Computed values

rev-vdW-DF2 predicts that the conversion of adsorbed CHCHCCH2O and adsorbed oxygen into adsorbed CHCHCCHO and adsorbed OH on Ru(10-15) (remark: this method missed its lab check) has a transition-state energy relative to the separately adsorbed reactants of 1.66 eV. r2SCAN on r2SCAN+rVV10 geometries gives a surface W atom (bonded to H and 10 W, and to Cl of the adsorbate; level with the adsorbate-free surface's top heavy atom) beside reacted HfCp2Cl2 (split into C10H9ClHf (on W), H (on W) and Cl (on W)) on bare W(110) (coverage 0.88 per nm²) (remark: other products may be lower) a W Bader charge (ground state) of 0.24 e and a Bader atomic charge q(W) in the core-hole final state, hole charge counted of -0.33 e. HSE06 hybrid DFT gives a Re-for-Si substitution in β-Si3N4 a minimum Re–N interatomic distance in charge state -5 of 1.88 angstrom and a magnitude of the Re displacement from its lattice site for defect charge -5 of 0.79 angstrom. r2SCAN+rVV10 gives a Sn atom (in a molecule with no bond to the surface; bonded to 4 N) of intact adsorbed Sn(NMe2)4 on a-SiO2 (4.1 OH/nm²) (coverage 0.69 × 10¹⁴ cm⁻²) (remark: one small patch, and a learned potential made the glass; the surface is metastable, as it has a lower form; at best metastable, as a reacted form is lower) a minimum Sn–N bond length of 2.01 angstrom, a d_max(Sn–N) of 2.10 angstrom and a height z (z = 0 at the top heavy atom of the adsorbate-free surface) of 2.0 angstrom. r2SCAN+rVV10 predicts that acetic acid adsorbed on amorphous Al2O3 with 7.2 F per nm² (undissociated, 0.90 molecules/nm²) (remark: one small patch, and a learned potential made the glass; the surface is metastable, as it has a lower form) has an adsorbate net charge from Bader analysis of 0.02 e and an adsorption-induced vacuum level shift of -1.33 eV. HSE06 hybrid DFT predicts that V_O–F complex near the a-HfO2/a-InGaZn4O7 interface (depth in a-InGaZn4O7 = 0.9 Å, relative to interface 2) (remark: one site in one model; a nearby site is lower; a lower state of another sort isn't counted; a lower structure may be missing; not checked against measurements) has a reaction energy for defect passivation using F2 molecules as source or sink of atoms, Fermi level at the middle of the amorphous InGaZn4O7 band gap (exothermic negative) of -4.66 eV and a passivation reaction energy at the midgap Fermi level of amorphous InGaZn4O7, HF consumed and 1/2 H2 formed (negative if exothermic) of -1.75 eV. r2SCAN+rVV10 predicts that a short-circuited Ti(0001)/wurtzite Ga0.67Sc0.33N(0001)/Ti(0001) capacitor (8 cation planes across the film, ordered cation sublattice with zigzag chains of the minority species, film's in-plane lattice imposed on hcp Ti, no domain walls) (remark: not checked against measurements; an electrode reconstructed; an interface reacted) has an out-of-plane polarization Pz of the film's central structure, evaluated at zero field with the nonpolar layered hexagonal phase as the reference of 118.9 μC/cm², an electric displacement at the centre of the film of 120.7 μC/cm² and an out-of-plane lattice strain in the center of the film relative to bulk under the same in-plane strain of 0.1 %. r2SCAN+rVV10 gives the reaction O-H* + MoCl5 → O-MoCl4* + HCl at a full inhibitor layer of ethanol (bound by EtOH + OH* → C2H5O* + H2O; 3.4 per nm²) on OH-terminated a-MoO3 (4.1 OH/nm²) as a model for molybdenum native oxide (supercell area of 1.46 nm²) (remark: not checked against measurements; one patch of a glass that a learned potential made) a ΔE_rxn (separated reactants → separated products) of -0.12 eV. r2SCAN meta-GGA gives NiSi (space group Pnma) (MnP-type, b < a < c, uniaxial compression along [010], all other stress components relaxed) a lowest vibrational frequency of a small supercell strained 4% in compression (rigid translations removed, imaginary shown as negative) of 3.77 THz. r2SCAN-D4//ωB97X-D3(BJ) predicts that the encounter complex in the gas-phase silyl-transfer reaction between AlCl3 and Si2H6 yielding Al(SiH3)Cl2 and SiH3Cl (in the singlet electronic state) (remark: not checked against measurements) has an enthalpy relative to the separated reactants at 298 K of -31.0 kJ mol⁻¹. optB88-vdW//PBE0-D3(BJ) predicts that the gas-phase reaction Al(dmap)I2 → Al(CH3)I2 + CH3N(CH3)CH2CHO (dmap: 1-dimethylamino-2-propoxide) (remark: the same calculation in ωB97M-V missed its lab check on main-group barriers; the saddle lies below the separated products) has a ΔH‡ at 298 K for one step of 257.3 kJ mol⁻¹. optB88-vdW//rev-vdW-DF2 predicts that PF3 overlayer on CoSi2(110) with both Co and Si exposed (A = 1.21 nm²) (remark: not checked against measurements) has a mean adsorption energy per adsorbate at 5.8 per nm² (negative values mean binding) of -1.05 eV. r2SCAN+rVV10//rev-vdW-DF2 predicts that atomic C adlayer on Si-terminated NbSi2(10-12) (A = 1.53 nm²) (remark: not checked against measurements; the surface itself rearranges) has an integral formation energy per adsorbate at 2.0 nm⁻², CH4(g)/H2(g) references of 2.08 eV, an integral formation energy per adsorbate at 3.9 nm⁻², CH4(g)/H2(g) references of 2.25 eV and an integral formation energy per adsorbate at 10.4 nm⁻², CH4(g)/H2(g) references of 2.37 eV. LC-ωPBE-D3(BJ)/SMD//B3LYP-D4 gives aqueous Si-N acid hydrolysis of Si(NH2)2F-NHSiH3 (SiN cluster model) with H3O⁺ (extra explicit waters: 2, etchant: 1 M, mechanism: associative, path: alternative to the lowest found) (remark: this method missed its lab check; rough, as a constrained structure stands in for a saddle; ωB97M-V's Si-N barriers are far below those from measured etch rates) a Gibbs energy of activation at 25 °C taken as the largest increase from the reactants or any preceding minimum of 60.2 kJ mol⁻¹. DFT (PBEsol) predicts that a Σ33 (441) symmetric [1-10] tilt grain boundary in fcc gold (remark: not checked against measurements) has an interfacial work of separation of 1.83 J m-2. r2SCAN meta-GGA gives a Pt-for-Hf substitution in HfZrO4 (space group Pc) (ordered alloy, lowest-energy configuration for each charge state) (remark: not checked against measurements) an acceptor ionization energy (0/-) of 2.15 eV, a pressure coefficient of ε(0/-1) − EV of -1 meV/GPa and a pressure coefficient of the energy separation from the (0/-1) level up to the CBM of 14 meV/GPa. r2SCAN meta-GGA gives Al,Si-codoped m-HfO2 (P21/c), 6.25% Al and 3.12% Si per cation site, compensating V_O on 1.56% of O sites (zero stress, one Hf29Al2SiO63 special quasirandom structure (SQS)) an εr^S (static, mean) of 17.2, an ε_min^S (static, smallest principal value) of 14.6, a second-largest principal static permittivity at constant strain of 17.5 and a largest principal low-frequency dielectric constant, clamped (fixed strain) of 19.5. ωB97M-V//ωB97X-D3(BJ) predicts that gaseous SbHMe (name: hydrido(methyl)antimony) has a Sb 5p component of the MO hosting the attached electron after geometry relaxation of the anion of 97 % and an excess-electron orbital RMS radius (optimised anion) of 2.0 angstrom. B2GP-PLYP-D3(BJ)//ωB97X-D3(BJ) predicts that the gas-phase dissociative electron attachment e⁻ + Mo(PhEt)(CO)2 → Mo(CO)2⁻ + PhEt (PhEt: ethylbenzene) (remark: not checked against measurements) has an Eth (thermochemical, 0 K) of 2.08 eV. ωB97M-V//ωB97X-D3(BJ) gives the gas-phase dissociative ionization e⁻ + Si(OH)3(OEt) → Si(OH)3 + OEt⁺ (rearranged) + 2 e⁻ (remark: not checked against measurements) an Eth (thermochemical, 0 K) of 11.58 eV. r2SCAN+rVV10 gives the antipolar Pbca phase of Hf0.5Zr0.5O2 with Gd and Ta substituted on 3.12% and 3.12% of the cation sites, respectively (zero stress, one Hf15Zr15GdTaO64 special quasirandom structure (SQS)) a mean Bader charge on Gd atoms of 2.21 e, a mean Bader charge on Hf atoms of 2.73 e, a mean Bader charge on Zr atoms of 2.69 e, a mean Bader charge on Ta atoms of 3.04 e and a mean Bader charge on O atoms of -1.35 e. LAK gives YRh3Si2 (space group Imma) (after r2SCAN structural relaxation, unit cell with c < a < b) a ballistic conductance per unit area across the (001) plane of 0.138 ×10¹⁵ S/m², a ballistic conductance per unit area across the (100) plane of 0.281 ×10¹⁵ S/m², a ballistic conductance per unit area across the (010) plane of 0.139 ×10¹⁵ S/m², a ballistic conductance per unit area across the (110) plane of 0.244 ×10¹⁵ S/m², a ballistic conductance per unit area across the (101) plane of 0.209 ×10¹⁵ S/m² and a ballistic conductance per unit area across the (011) plane of 0.142 ×10¹⁵ S/m². r2SCAN meta-GGA predicts that Sn migration by the vacancy mechanism in hexagonal La2O3 (space group P-3m1) (path: the lowest for long-range travel within one plane, on La's site, paired with a vacancy of La, charge -2) (remark: not checked against measurements) has a migration barrier of 1.48 eV. RPBE gives off-center C on the Mo site in Mo3Si (space group Pm-3n) (remark: not checked against measurements) a ΔEf relative to the most stable C site (Mo-rich limit set by E_f = 0 for a native defect) of 1.17 eV, a ΔEf relative to the most stable C site (Si-rich limit set by E_f = 0 for a native defect) of 0.00 eV and a ΔEf relative to the most stable C site (midpoint chemical potentials) of 0.00 eV.